Relaxed structures from a DFT study of RuO(cymene) adsorbed on Ru(10-11)

They can include metastable forms and reference structures, such as a clean host or a free molecule. Learned potentials proposed many of the starting structures, and made any amorphous part.

A slab (C10H14ORu97), relaxed in rev-vdW-DF2 with the first 48 atoms held:
122
Lattice="12.7002 0 0 -2.2867 12.4927 0 0 0 25" pbc="T T F"
Ru -0.196 1.928 6
Ru 6.154 1.928 6
Ru 1.54 4.01 6
Ru 7.89 4.01 6
Ru 3.275 6.092 6
Ru 9.625 6.092 6
Ru -1.339 8.174 6
Ru 5.011 8.174 6
Ru 0.396 10.256 6
Ru 6.746 10.256 6
Ru 2.132 12.338 6
Ru 8.482 12.338 6
Ru 2.401 1.528 6.343
Ru 8.751 1.528 6.343
Ru 4.136 3.61 6.343
Ru 10.486 3.61 6.343
Ru -0.478 5.692 6.343
Ru 5.872 5.692 6.343
Ru 1.257 7.774 6.343
Ru 7.607 7.774 6.343
Ru 2.993 9.856 6.343
Ru 9.343 9.856 6.343
Ru -1.622 11.938 6.343
Ru 4.728 11.938 6.343
Ru 4.419 1.61 8.058
Ru 10.769 1.61 8.058
Ru -0.196 3.692 8.058
Ru 6.154 3.692 8.058
Ru 1.54 5.774 8.058
Ru 7.89 5.774 8.058
Ru 3.275 7.856 8.058
Ru 9.625 7.856 8.058
Ru -1.339 9.939 8.058
Ru 5.011 9.939 8.058
Ru 0.396 12.021 8.058
Ru 6.746 12.021 8.058
Ru 0.665 1.21 8.401
Ru 7.015 1.21 8.401
Ru 2.401 3.292 8.401
Ru 8.751 3.292 8.401
Ru 4.136 5.374 8.401
Ru 10.486 5.374 8.401
Ru -0.478 7.456 8.401
Ru 5.872 7.456 8.401
Ru 1.257 9.539 8.401
Ru 7.607 9.539 8.401
Ru 2.993 11.621 8.401
Ru 9.343 11.621 8.401
Ru 2.677 1.291 10.137
Ru 4.406 3.378 10.147
Ru 1.533 7.539 10.131
Ru 3.264 9.625 10.149
Ru 9.615 9.629 10.146
Ru -1.339 11.71 10.147
Ru 9.021 1.305 10.159
Ru 10.767 3.381 10.154
Ru -0.203 5.458 10.152
Ru 6.149 5.469 10.155
Ru 7.884 7.544 10.157
Ru 4.992 11.704 10.152
Ru 5.268 0.905 10.487
Ru 11.618 0.897 10.478
Ru 0.663 2.976 10.483
Ru 7.003 2.987 10.481
Ru 2.391 5.063 10.477
Ru 8.747 5.062 10.482
Ru 4.128 7.149 10.475
Ru 10.483 7.145 10.48
Ru -0.473 9.236 10.486
Ru 5.852 9.233 10.475
Ru 1.254 11.313 10.496
Ru 7.592 11.311 10.48
Ru 0.966 0.948 12.138
Ru 7.346 0.972 12.131
Ru 2.706 3.032 12.142
Ru 9.06 3.046 12.145
Ru 4.431 5.134 12.138
Ru 10.793 5.12 12.145
Ru -0.175 7.206 12.134
Ru 6.177 7.211 12.143
Ru 7.908 9.293 12.143
Ru 9.642 11.366 12.133
Ru 1.544 9.275 12.171
Ru 3.293 11.373 12.282
Ru 9.896 0.582 12.429
Ru 5.284 2.713 12.417
Ru 11.627 2.664 12.432
Ru 0.663 4.749 12.429
Ru 7.014 4.758 12.428
Ru 2.39 6.819 12.409
Ru 8.747 6.828 12.431
Ru 4.141 8.887 12.429
Ru 10.466 8.905 12.418
Ru 5.884 10.99 12.426
Ru 3.53 0.618 12.541
Ru -0.525 10.93 12.46
O 4.981 0.045 13.786
Ru 1.47 11.035 14.268
H 3.936 8.691 14.733
H 1.441 8.087 14.969
H -0.802 9.131 15.077
H 10.552 11.236 15.246
H 5.005 10.906 15.29
C 1.347 9.093 15.387
C 0.06 9.688 15.453
C 3.866 9.104 15.776
H 5.988 9.509 15.785
H 0.85 0.231 15.917
C 2.514 9.778 15.858
C -0.122 11.016 15.942
C 5.048 10.046 15.98
C -1.484 11.632 16.029
C 2.322 11.093 16.355
C 1.038 11.71 16.379
H 3.115 7.186 16.534
H 4.883 7.359 16.573
H 3.189 11.695 16.627
H 3.236 0.256 16.702
C 3.935 7.895 16.72
H 5.087 10.428 17.014
H -1.934 11.403 17.009
H 3.878 8.22 17.77

A slab (C10H14ORu97), relaxed in rev-vdW-DF2 with the first 48 atoms held:
122
Lattice="12.7002 0 0 -2.2867 12.4927 0 0 0 25" pbc="T T F"
Ru -0.196 1.928 6
Ru 6.154 1.928 6
Ru 1.54 4.01 6
Ru 7.89 4.01 6
Ru 3.275 6.092 6
Ru 9.625 6.092 6
Ru -1.339 8.174 6
Ru 5.011 8.174 6
Ru 0.396 10.256 6
Ru 6.746 10.256 6
Ru 2.132 12.338 6
Ru 8.482 12.338 6
Ru 2.401 1.528 6.343
Ru 8.751 1.528 6.343
Ru 4.136 3.61 6.343
Ru 10.486 3.61 6.343
Ru -0.478 5.692 6.343
Ru 5.872 5.692 6.343
Ru 1.257 7.774 6.343
Ru 7.607 7.774 6.343
Ru 2.993 9.856 6.343
Ru 9.343 9.856 6.343
Ru -1.622 11.938 6.343
Ru 4.728 11.938 6.343
Ru 4.419 1.61 8.058
Ru 10.769 1.61 8.058
Ru -0.196 3.692 8.058
Ru 6.154 3.692 8.058
Ru 1.54 5.774 8.058
Ru 7.89 5.774 8.058
Ru 3.275 7.856 8.058
Ru 9.625 7.856 8.058
Ru -1.339 9.939 8.058
Ru 5.011 9.939 8.058
Ru 0.396 12.021 8.058
Ru 6.746 12.021 8.058
Ru 0.665 1.21 8.401
Ru 7.015 1.21 8.401
Ru 2.401 3.292 8.401
Ru 8.751 3.292 8.401
Ru 4.136 5.374 8.401
Ru 10.486 5.374 8.401
Ru -0.478 7.456 8.401
Ru 5.872 7.456 8.401
Ru 1.257 9.539 8.401
Ru 7.607 9.539 8.401
Ru 2.993 11.621 8.401
Ru 9.343 11.621 8.401
Ru 9.029 1.3 10.149
Ru 4.418 3.38 10.138
Ru 10.759 3.367 10.145
Ru -0.19 5.467 10.145
Ru 1.53 7.542 10.147
Ru 7.881 7.546 10.15
Ru -1.344 11.703 10.138
Ru 2.665 1.308 10.166
Ru 6.148 5.466 10.153
Ru 3.272 9.627 10.156
Ru 9.615 9.625 10.153
Ru 5.004 11.706 10.156
Ru 5.264 0.9 10.477
Ru 11.631 0.885 10.474
Ru 0.656 2.982 10.477
Ru 6.997 2.98 10.473
Ru 2.408 5.057 10.474
Ru 8.765 5.06 10.491
Ru 4.128 7.142 10.487
Ru 10.486 7.124 10.492
Ru -0.488 9.238 10.472
Ru 5.865 9.227 10.483
Ru 1.247 11.316 10.476
Ru 7.602 11.31 10.487
Ru 7.314 0.957 12.141
Ru 9.006 3.036 12.135
Ru 4.44 5.123 12.147
Ru 6.173 7.209 12.147
Ru -0.18 7.253 12.135
Ru 1.561 9.29 12.14
Ru 7.905 9.287 12.148
Ru 3.3 11.364 12.147
Ru 9.647 11.364 12.146
Ru 0.949 0.984 12.181
Ru 2.676 3.053 12.183
Ru 10.79 5.123 12.166
Ru 3.557 0.563 12.419
Ru 9.888 0.593 12.419
Ru 5.268 2.661 12.416
Ru 7.005 4.746 12.426
Ru 2.381 6.825 12.417
Ru 8.739 6.831 12.421
Ru 4.128 8.908 12.433
Ru 10.477 8.911 12.426
Ru -0.483 10.996 12.416
Ru 5.865 10.992 12.432
Ru 11.578 2.622 12.506
Ru 0.694 4.799 12.509
O -0.737 4.143 13.815
Ru 0.856 2.823 14.248
H 10.326 11.964 14.845
H 2.285 0.273 15.025
H 10.539 0.877 15.128
H 3.717 2.307 15.1
H 3.795 4.834 15.207
C 1.866 1.204 15.419
C 2.687 2.366 15.462
H 8.071 11.71 15.743
C 10.104 12.441 15.826
C 10.883 0.17 15.905
C 0.506 1.22 15.861
C 2.186 3.61 15.948
C 3.059 4.824 16.027
H 2.465 5.747 15.969
C 0.002 2.469 16.307
C 0.824 3.633 16.346
H 11.645 2.568 16.556
H 0.368 4.589 16.616
H 10.041 10.523 16.843
H -1.04 11.263 16.833
H 10.575 0.56 16.888
C 10.585 11.477 16.923
H 3.614 4.831 16.98
H 10.4 11.896 17.925

A slab (C10H14ORu97), relaxed in rev-vdW-DF2 with the first 48 atoms held:
122
Lattice="12.7002 0 0 -2.2867 12.4927 0 0 0 25" pbc="T T F"
Ru -0.196 1.928 6
Ru 6.154 1.928 6
Ru 1.54 4.01 6
Ru 7.89 4.01 6
Ru 3.275 6.092 6
Ru 9.625 6.092 6
Ru -1.339 8.174 6
Ru 5.011 8.174 6
Ru 0.396 10.256 6
Ru 6.746 10.256 6
Ru 2.132 12.338 6
Ru 8.482 12.338 6
Ru 2.401 1.528 6.343
Ru 8.751 1.528 6.343
Ru 4.136 3.61 6.343
Ru 10.486 3.61 6.343
Ru -0.478 5.692 6.343
Ru 5.872 5.692 6.343
Ru 1.257 7.774 6.343
Ru 7.607 7.774 6.343
Ru 2.993 9.856 6.343
Ru 9.343 9.856 6.343
Ru -1.622 11.938 6.343
Ru 4.728 11.938 6.343
Ru 4.419 1.61 8.058
Ru 10.769 1.61 8.058
Ru -0.196 3.692 8.058
Ru 6.154 3.692 8.058
Ru 1.54 5.774 8.058
Ru 7.89 5.774 8.058
Ru 3.275 7.856 8.058
Ru 9.625 7.856 8.058
Ru -1.339 9.939 8.058
Ru 5.011 9.939 8.058
Ru 0.396 12.021 8.058
Ru 6.746 12.021 8.058
Ru 0.665 1.21 8.401
Ru 7.015 1.21 8.401
Ru 2.401 3.292 8.401
Ru 8.751 3.292 8.401
Ru 4.136 5.374 8.401
Ru 10.486 5.374 8.401
Ru -0.478 7.456 8.401
Ru 5.872 7.456 8.401
Ru 1.257 9.539 8.401
Ru 7.607 9.539 8.401
Ru 2.993 11.621 8.401
Ru 9.343 11.621 8.401
Ru 9.032 1.299 10.144
Ru 10.764 3.373 10.141
Ru -0.209 5.458 10.148
Ru 9.62 9.62 10.13
Ru -1.351 11.704 10.15
Ru 5 11.711 10.144
Ru 2.663 1.295 10.152
Ru 4.407 3.388 10.159
Ru 6.153 5.464 10.153
Ru 7.884 7.541 10.152
Ru 1.534 7.55 10.156
Ru 3.27 9.626 10.156
Ru 5.265 0.9 10.478
Ru 11.626 0.903 10.497
Ru 0.653 2.986 10.49
Ru 7.005 2.98 10.477
Ru 2.389 5.068 10.481
Ru 8.75 5.059 10.484
Ru 4.132 7.144 10.481
Ru 10.478 7.145 10.48
Ru -0.487 9.232 10.477
Ru 5.868 9.227 10.479
Ru 1.238 11.316 10.473
Ru 7.613 11.316 10.484
Ru 7.311 0.955 12.131
Ru 9.053 3.031 12.136
Ru 2.732 3.055 12.131
Ru 4.447 5.129 12.144
Ru 10.794 5.109 12.144
Ru -0.184 7.215 12.14
Ru 6.179 7.203 12.145
Ru 1.564 9.29 12.139
Ru 7.91 9.289 12.134
Ru 3.292 11.374 12.142
Ru 9.623 11.359 12.172
Ru 0.976 0.959 12.283
Ru 3.562 0.584 12.423
Ru 5.283 2.665 12.429
Ru 7.013 4.746 12.431
Ru 0.669 4.794 12.418
Ru 2.399 6.839 12.428
Ru 8.749 6.83 12.43
Ru 4.133 8.909 12.43
Ru 10.476 8.908 12.417
Ru -0.468 10.982 12.429
Ru 5.847 10.984 12.413
Ru 9.839 0.525 12.454
Ru 11.628 2.686 12.55
O 0.378 2.091 13.8
Ru 11.814 0.616 14.269
H 10.473 9.614 14.801
H 8.197 10.435 14.935
H -0.148 11.062 14.862
H 6.7 12.415 15.149
H 8.852 2.434 15.365
C 8.589 11.354 15.378
H 0.104 9.414 15.496
C 7.738 12.487 15.483
C 10.775 10.13 15.745
C -0.42 10.362 15.682
C 9.951 11.393 15.805
C 10.504 1.227 16.027
H 10.163 3.352 16.146
C 9.598 2.411 16.174
C 0.026 0.134 16.301
C 11.871 1.268 16.41
H 1.079 0.239 16.563
H -0.025 10.791 16.617
H -0.401 2.222 16.728
H 10.928 8.247 16.815
H 9.314 8.991 16.917
C 10.393 9.203 16.91
H 9.059 2.36 17.134
H 10.663 9.657 17.876

A slab (C10H14ORu97), relaxed in rev-vdW-DF2 with the first 48 atoms held:
122
Lattice="12.7002 0 0 -2.2867 12.4927 0 0 0 25" pbc="T T F"
Ru -0.196 1.928 6
Ru 6.154 1.928 6
Ru 1.54 4.01 6
Ru 7.89 4.01 6
Ru 3.275 6.092 6
Ru 9.625 6.092 6
Ru -1.339 8.174 6
Ru 5.011 8.174 6
Ru 0.396 10.256 6
Ru 6.746 10.256 6
Ru 2.132 12.338 6
Ru 8.482 12.338 6
Ru 2.401 1.528 6.343
Ru 8.751 1.528 6.343
Ru 4.136 3.61 6.343
Ru 10.486 3.61 6.343
Ru -0.478 5.692 6.343
Ru 5.872 5.692 6.343
Ru 1.257 7.774 6.343
Ru 7.607 7.774 6.343
Ru 2.993 9.856 6.343
Ru 9.343 9.856 6.343
Ru -1.622 11.938 6.343
Ru 4.728 11.938 6.343
Ru 4.419 1.61 8.058
Ru 10.769 1.61 8.058
Ru -0.196 3.692 8.058
Ru 6.154 3.692 8.058
Ru 1.54 5.774 8.058
Ru 7.89 5.774 8.058
Ru 3.275 7.856 8.058
Ru 9.625 7.856 8.058
Ru -1.339 9.939 8.058
Ru 5.011 9.939 8.058
Ru 0.396 12.021 8.058
Ru 6.746 12.021 8.058
Ru 0.665 1.21 8.401
Ru 7.015 1.21 8.401
Ru 2.401 3.292 8.401
Ru 8.751 3.292 8.401
Ru 4.136 5.374 8.401
Ru 10.486 5.374 8.401
Ru -0.478 7.456 8.401
Ru 5.872 7.456 8.401
Ru 1.257 9.539 8.401
Ru 7.607 9.539 8.401
Ru 2.993 11.621 8.401
Ru 9.343 11.621 8.401
Ru 9.022 1.296 10.15
Ru 10.762 3.363 10.122
Ru 1.546 7.548 10.13
Ru 3.269 9.63 10.148
Ru 2.676 1.303 10.158
Ru 4.407 3.38 10.158
Ru -0.192 5.453 10.157
Ru 6.143 5.468 10.151
Ru 7.893 7.534 10.178
Ru 9.631 9.619 10.18
Ru -1.352 11.713 10.15
Ru 5.002 11.71 10.15
Ru 5.271 0.9 10.478
Ru 11.626 0.897 10.487
Ru 0.656 2.99 10.492
Ru 7.003 2.985 10.48
Ru 2.384 5.063 10.494
Ru 8.739 5.069 10.474
Ru 4.131 7.142 10.488
Ru 10.494 7.134 10.47
Ru -0.492 9.23 10.475
Ru 5.864 9.221 10.476
Ru 1.244 11.313 10.481
Ru 7.605 11.31 10.475
Ru 7.314 0.955 12.143
Ru 9.046 3.049 12.131
Ru 10.762 5.104 12.125
Ru -0.17 7.226 12.129
Ru 6.18 7.195 12.144
Ru 1.551 9.294 12.132
Ru 7.883 9.309 12.129
Ru 3.297 11.374 12.142
Ru 9.654 11.369 12.141
Ru 0.971 0.957 12.155
Ru 2.698 3.046 12.15
Ru 4.444 5.118 12.154
Ru 3.539 0.587 12.43
Ru 9.881 0.581 12.427
Ru 11.605 2.632 12.412
Ru 5.268 2.66 12.43
Ru 7.003 4.74 12.425
Ru 2.422 6.844 12.422
Ru 4.132 8.917 12.423
Ru -0.481 10.999 12.425
Ru 5.863 10.993 12.426
Ru 0.65 4.752 12.483
Ru 8.726 6.766 12.527
Ru 10.542 8.943 12.527
O 10.034 7.528 13.824
Ru -1.13 6.205 14.299
H 2.334 6.684 14.553
H 1.222 4.345 14.902
H 11.649 3.321 15.079
H 1.349 8.931 15.194
C 0.393 4.939 15.312
H 9.185 3.672 15.396
C 11.803 4.341 15.45
C 2.002 6.888 15.615
H 3.069 8.767 15.598
C 0.62 6.29 15.744
C 2.063 8.393 15.84
C 10.715 5.029 16.068
C 9.373 4.379 16.218
H 8.569 5.129 16.215
H 3.022 5.063 16.285
H 4.019 6.534 16.329
C -0.469 6.985 16.342
C 3.007 6.141 16.502
C 10.961 6.363 16.484
H -0.35 8.025 16.641
H 10.124 6.961 16.852
H 1.855 8.647 16.892
H 9.316 3.821 17.167
H 2.757 6.278 17.566

A slab (C10H14ORu97), relaxed in rev-vdW-DF2 with the first 48 atoms held:
122
Lattice="12.7002 0 0 -2.2867 12.4927 0 0 0 25" pbc="T T F"
Ru -0.196 1.928 6
Ru 6.154 1.928 6
Ru 1.54 4.01 6
Ru 7.89 4.01 6
Ru 3.275 6.092 6
Ru 9.625 6.092 6
Ru -1.339 8.174 6
Ru 5.011 8.174 6
Ru 0.396 10.256 6
Ru 6.746 10.256 6
Ru 2.132 12.338 6
Ru 8.482 12.338 6
Ru 2.401 1.528 6.343
Ru 8.751 1.528 6.343
Ru 4.136 3.61 6.343
Ru 10.486 3.61 6.343
Ru -0.478 5.692 6.343
Ru 5.872 5.692 6.343
Ru 1.257 7.774 6.343
Ru 7.607 7.774 6.343
Ru 2.993 9.856 6.343
Ru 9.343 9.856 6.343
Ru -1.622 11.938 6.343
Ru 4.728 11.938 6.343
Ru 4.419 1.61 8.058
Ru 10.769 1.61 8.058
Ru -0.196 3.692 8.058
Ru 6.154 3.692 8.058
Ru 1.54 5.774 8.058
Ru 7.89 5.774 8.058
Ru 3.275 7.856 8.058
Ru 9.625 7.856 8.058
Ru -1.339 9.939 8.058
Ru 5.011 9.939 8.058
Ru 0.396 12.021 8.058
Ru 6.746 12.021 8.058
Ru 0.665 1.21 8.401
Ru 7.015 1.21 8.401
Ru 2.401 3.292 8.401
Ru 8.751 3.292 8.401
Ru 4.136 5.374 8.401
Ru 10.486 5.374 8.401
Ru -0.478 7.456 8.401
Ru 5.872 7.456 8.401
Ru 1.257 9.539 8.401
Ru 7.607 9.539 8.401
Ru 2.993 11.621 8.401
Ru 9.343 11.621 8.401
Ru 2.678 1.304 10.145
Ru 9.014 1.292 10.149
Ru 4.407 3.372 10.147
Ru 6.153 5.447 10.138
Ru 7.884 7.548 10.125
Ru 9.649 9.629 10.092
Ru -1.337 11.7 10.143
Ru 10.756 3.393 10.167
Ru -0.217 5.467 10.169
Ru 1.522 7.547 10.154
Ru 3.276 9.618 10.169
Ru 5.026 11.692 10.17
Ru 7.628 11.314 10.449
Ru 5.284 0.895 10.476
Ru 11.619 0.911 10.478
Ru 0.655 2.986 10.476
Ru 7.004 2.976 10.482
Ru 2.383 5.068 10.479
Ru 8.734 5.089 10.506
Ru 4.125 7.139 10.479
Ru 10.459 7.151 10.502
Ru -0.487 9.224 10.484
Ru 5.871 9.205 10.486
Ru 1.252 11.307 10.476
Ru 7.34 0.929 12.149
Ru 0.976 0.975 12.133
Ru 2.7 3.032 12.142
Ru 9.056 3.013 12.133
Ru 4.429 5.115 12.123
Ru 1.563 9.28 12.133
Ru 7.995 9.389 12.088
Ru 3.266 11.396 12.131
Ru 9.658 11.391 12.109
Ru 10.774 5.102 12.167
Ru 6.075 7.125 12.181
Ru -0.166 7.201 12.186
Ru 3.539 0.589 12.421
Ru 9.883 0.568 12.427
Ru 5.266 2.641 12.419
Ru 11.629 2.643 12.427
Ru 0.67 4.718 12.427
Ru 6.993 4.691 12.437
Ru 2.393 6.818 12.424
Ru -0.462 11.024 12.416
Ru 4.06 8.886 12.546
Ru 8.7 6.808 12.558
Ru 10.5 8.939 12.605
Ru 5.879 10.959 12.595
Ru 6.655 8.725 13.925
O 5.036 9.831 14.067
C 11.163 7.55 14.225
C 10.053 6.572 14.287
H -0.506 7.122 14.333
H 6.837 4.72 14.478
H 10.361 5.532 14.513
C 10.988 8.902 14.695
C 9.627 9.349 14.695
H 8.554 4.16 14.809
C 8.758 6.983 14.803
H 0.39 9.371 14.909
C 8.505 8.423 14.989
H 9.455 10.399 14.956
H -0.699 10.796 14.991
C 7.674 4.67 15.23
C -0.591 9.726 15.26
C 7.983 6.068 15.752
H 7.012 6.565 15.947
H 7.261 4.025 16.022
H 8.013 8.668 15.96
H -0.602 9.677 16.364
H 9.695 5.425 16.949
C 8.752 5.977 17.084
H 8.998 6.976 17.474
H 8.154 5.451 17.843
